DFT results

Compound & Symmetry & Method & 5d-projected local density of states at the Fermi level per eV per tantalum atom & 3d-projected local density of states at the Fermi level per eV per nickel atom & 4d-projected local density of states at the Fermi level per eV per palladium atom \\
\hline
Ta2NiPd6 & P42/mnm & r2SCAN & 0.79 & 0.43 & 0.20 \\